Computed values

formula	symmetry	case	theory	resistivity times mean free path, ρλ (along c) [10⁻¹⁶ Ω m²]
tetragonal W4Rh	I4/m	in the unit cell of W4Ag	DFT (r2SCAN)	7.096